formula	symmetry	system	theory	remark	defect formation enthalpy ΔHf [eV]
Ti2Ag	#139	neutral nitrogen interstitial defect, in-plane strain: +2% biaxial, plane: (001), cell size: 27 atoms, μ_Ti at the Ti-rich limit	PET-MAD-S 1.6 (machine-learned potential)	-	-2.71
KHg2	#74	neutral mercury monovacancy, K-rich environment, 24 atoms per supercell	PBEsol	-	0.11
ordered Mg0.5Zn0.5O	#166	neutral magnesium monovacancy, 32-atom supercell, referenced to the pure elements	LDA	doubtful: it includes the strain energy of another functional's geometry	8.44
ordered In0.5Al1.5O3	#146	neutral aluminum monovacancy (site 2 of 3), 40-atom supercell, referenced to the pure elements	SCAN	doubtful: it includes the strain energy of another functional's geometry	12.84
SnPbSi10Ge12	#1	neutral silicon monovacancy (site 5 of 10), 24-atom supercell, referenced to the pure elements	r2SCAN	-	2.54
ordered Zr0.5Ti0.5Si	#31	neutral titanium monovacancy, 32-atom supercell, referenced to the pure elements	PBE	-	3.18
ordered Si0.5Ge0.5O2	#65	neutral silicon antisite on the germanium site, 24-atom supercell, referenced to the pure elements	PBE	doubtful	-2.94
BN	Cmc21	neutral B interstitial, under +1% of biaxial strain in the (11-20) plane, 32-atom cell, N-rich	PET-OMat-S (machine-learned potential)	-	12.02
Ti5Ge3	P63/mcm	neutral Ge interstitial, 32-atom cell, Ti-rich	PBEsol	-	1.51
ScV2N2Br	#187	neutral bromine monovacancy, 24-atom supercell, referenced to the pure elements	SevenNet-0 (machine-learned potential)	-	-0.98
TiIrO4	Cmmm	neutral Ti vacancy, 24-atom cell, from the pure elements	MACE-MPA-0 (machine-learned potential)	-	8.59
Sn3SSe5	P31m	neutral H interstitial, 27-atom cell, from the pure elements	MACE-MPA-0+D3(BJ) (machine-learned potential)	-	-0.01
SnPtSSe3	#156	neutral platinum monovacancy, 24-atom supercell, referenced to the pure elements	optB88-vdW	doubtful: it includes the strain energy of another functional's geometry	2.98
Ge5Si9	#1	neutral germanium monovacancy (site 1 of 5), Ge-rich environment, 28 atoms per supercell	PBE	-	3.33
CdZrSb2	P3m1	neutral Sb vacancy (8-fold site), 36-atom cell, from the pure elements	PBE	-	1.10
GeBi2Te4	-	neutral bismuth monovacancy (site 1 of 2) in a sheet, biaxial strain ε∥ = +1%, cell size 28 atoms, pure-element references	PET-OMat-S (machine-learned potential)	-	0.88
Ti2CN	R-3m	neutral C vacancy, 28-atom cell, from the pure elements	PET-OMat-S (machine-learned potential)	-	0.94
GeSi2O6	#5	neutral oxygen monovacancy (site 1 of 3), 36-atom supercell, referenced to the pure elements	PBEsol	doubtful	4.00
B1 HfN	-	neutral nitrogen monovacancy, Hf-rich environment, 32 atoms per supercell	SevenNet-l3i5 (machine-learned potential)	-	-0.66
Mg2Hg3STe4	Cm	neutral S-on-Te antisite (site 2 of 4), 30-atom cell, from the pure elements	LDA	-	-0.59
Pb3Cd2S3Te2	#8	neutral lead antisite on the tellurium site (site 1 of 2), 30-atom supercell, referenced to the pure elements	PBEsol	doubtful	1.95
TiTaNbC3	#156	neutral titanium monovacancy, 24-atom supercell, referenced to the pure elements	MS2	doubtful: it includes the strain energy of another functional's geometry	6.61
Ti4CN3	#123	neutral nitrogen monovacancy (site 2 of 2), 32-atom supercell, referenced to the pure elements	SevenNet-0 (machine-learned potential)	-	2.92
Ge2N2O	#36	neutral oxygen monovacancy, 30-atom supercell, referenced to the pure elements	PBEsol	-	3.27
ordered PbZr0.5Ti0.5O3	#6	neutral oxygen monovacancy (next to 2 Ti), 30-atom supercell, referenced to the pure elements	MACE-MPA-0 (machine-learned potential)	doubtful: it relaxed to a cell whose proportions differ from the given one's by over 8%	4.64
Ga2AlAs3	#44	neutral gallium monovacancy, 30-atom supercell, referenced to the pure elements	PBEsol	-	3.52
Al2S3	#167	neutral sulfur monovacancy, S-rich environment, 40 atoms per supercell	PBE+D3(BJ)	doubtful: it includes the strain energy of another functional's geometry	4.15
IrPt2PdSi4	#6	neutral palladium monovacancy, +2% biaxial epitaxial strain on (001) (ordered-phase indexing), 32-atom simulation cell, elemental phases as reference	LDA	doubtful: it includes the strain energy of another functional's geometry	2.69
Co3O4	Fd-3m	neutral N interstitial, 28-atom cell, Co-rich	MS2	doubtful: it includes the strain energy of another functional's geometry	4.39
ordered Ga0.75Al0.25P0.25As0.75	#6	neutral gallium antisite on the phosphorus site, 32-atom supercell, referenced to the pure elements	PBEsol	-	2.46
ordered Ge0.625Si0.375	#25	neutral germanium monovacancy (next to 1 Ge and 3 Si), Si-rich environment, 32 atoms per supercell	PBEsol	-	3.38
TaMoSSe3	#156	neutral tantalum monovacancy, 24-atom supercell, referenced to the pure elements	PET-OMAD-S (machine-learned potential)	doubtful: it includes the strain energy of another functional's geometry	4.18